DFT results

[ωB97X-D3(BJ)] gas-phase oxidative addition of SiH2Cl2 to the N,N'-dimethylacetamidinate complex Ir(Me-amd)(CO), forming Ir(Me-amd)(SiH2Cl)Cl(CO), Me-amd: N,N'-dimethylacetamidinate: Hirshfeld charge of the iridium atom in the product = 0.18 e